When hexagonal trisilicon tetranitride in P6₃/m (β-Si₃N₄ structure, under hydrostatic tensile stress) is calculated with r2SCAN, the stored elastic energy at 0.8% mean normal strain is 4.6 meV atom⁻¹, the stored elastic energy at 2% mean normal strain is 28.0 meV atom⁻¹, the stored elastic energy at 4% mean normal strain is 106.1 meV atom⁻¹, the stored elastic energy at 6% mean normal strain is 226.0 meV atom⁻¹, the stored elastic energy at 8% mean normal strain is 380.0 meV atom⁻¹ and the stored elastic energy at 10% mean normal strain is 561.4 meV atom⁻¹. When Se on Ge's site in diamond-cubic Ge in Fd-3m (neutral, 1e20 defects/cm³) is calculated with r2SCAN + T-matrix and Boltzmann transport (remark: this method missed its lab check; rough, as its electronic state depends on the k-points; sensitive to a small gap between the defect's levels), the ⟨τph-def⁻¹⟩ at 0.5 THz (mass difference only) is 8.4e-05 ns⁻¹, the ⟨τph-def⁻¹⟩ at 1 THz (mass difference only) is 0.0015 ns⁻¹, the ⟨τph-def⁻¹⟩ at 1.5 THz (mass difference only) is 0.011 ns⁻¹, the ⟨τph-def⁻¹⟩ at 2 THz (mass difference only) is 0.097 ns⁻¹, the ⟨τph-def⁻¹⟩ at 3 THz (mass difference only) is 0.25 ns⁻¹ and the ⟨τph-def⁻¹⟩ at 4 THz (mass difference only) is 0.10 ns⁻¹. When a Zn atom (bonded to 4 O; 3.06 Å from the defect) at an O vacancy holding two H (charge +2; as one H on metal and a hydroxyl; the missing O was bonded to 2 In and 2 Zn; nearest metals Zn at 1.8 Å, Zn at 2.3 Å, In at 2.5 Å, In at 2.6 Å and Zn at 2.8 Å) in amorphous In-Zn oxide (In:Zn = 1:3) is calculated with HSE06 on r2SCAN geometries (remark: such values missed their lab check; a learned potential made the glass), the ⁶⁷Zn quadrupolar coupling constant C_Q is 27.5 MHz. We ran PBEsol on interstitial Cl in Al3Lu in Pm-3m (remark: not checked against measurements; a host atom left its site as it relaxed; may not be converged with the cell's size) and found that its formation energy relative to the most stable Cl site in the extreme Al-rich limit, where a native defect has zero formation energy is 1.74 eV, its formation energy relative to the most stable Cl site in the extreme Lu-rich limit, where a native defect has zero formation energy is 1.93 eV and its formation energy relative to the most stable Cl site, at the midpoint of the chemical potential range is 1.47 eV.